Calculated properties

We ran DFT-r2SCAN on Ag<sub>7</sub>Al<sub>12</sub>Sr<sub>2</sub> (#174) and found that its ρλ along the worst axis is 30.3 ×10⁻¹⁶ Ω m².
We ran DFT-r2SCAN on Ga<sub>3</sub>HfY (#63) and found that its cell volume per atom is 19.8 A^3/atom.
We ran DFT-r2SCAN on BaCa<sub>5</sub>Sr<sub>2</sub> (#55) and found that its computed band gap is 0.00 eV.
When VRh2Ir (Amm2) is calculated with DFT-r2SCAN, the average interband dielectric loss factor ε″ over the 800–2500 nm band is 48.
When Au<sub>3</sub>BaSi<sub>2</sub> (#12) is calculated with DFT-r2SCAN, the single-crystal elastic constant C11 is 95.8 GPa, the single-crystal elastic constant C12 is 37.6 GPa, the single-crystal elastic constant C13 is 64.3 GPa, the single-crystal elastic constant C22 is 140 GPa, the single-crystal elastic constant C23 is 77.4 GPa and the single-crystal elastic constant C33 is 159 GPa.
When tritin octafluoride (Sn<sub>3</sub>F<sub>8</sub>) (#14) is calculated with r²SCAN+rVV10, the bulk modulus B is 32 GPa.
We ran DFT-r2SCAN on CaNiPt<sub>2</sub> (#166) and found that its minimum Ni–Pt interatomic distance is 2.53 angstrom, its minimum Ca–Pt interatomic distance is 3.05 angstrom and its minimum Ca–Ni interatomic distance is 3.10 angstrom.
When Ba<sub>3</sub>CaSe<sub>4</sub> (#65) is calculated with DFT-HSE06, the computed band gap is 2.73 eV.